Computed values

Task: estimate the r²SCAN with HSE06 band edges result for a Mo interstitial (Mo_i) in HfO2 (Pca21) (remark: a lower state may be missing; such peaks were too low in GaN).
Answer: peak photon energy emitted if hole capture by the +1 charge state is radiative 2.42 eV